With PBEsol, we obtain for AgCu [R3̄m] an atomic volume of 14.3 Å3/atom.
With PBEsol, we obtain for Mg2Hg2SSe3 [P3m1] (on the lattice of Mg2Cd2SSe3) a G_VRH of 13.89 GPa, an E_Hill of 38.41 GPa, an elastic stiffness c11 of 75.21 GPa, an elastic stiffness c12 of 49.08 GPa, an elastic stiffness c13 of 40.76 GPa and an elastic stiffness c33 of 81.02 GPa.
Calculations on CdSr₂RhO₅ [Immm] with r2SCAN yield a unit-cell edge length a of 3.711 Å, a unit-cell edge length b of 5.924 Å, a c-axis length of 11.63 Å, a ρ_calc of 6.112 g/cm3 and an average nearest-neighbor distance of 2.163 Å.
Calculations on LaCuNb₂O₇Cl [P4/mmm] with TPSS yield a net magnetization of 0.00 μ_B/atom.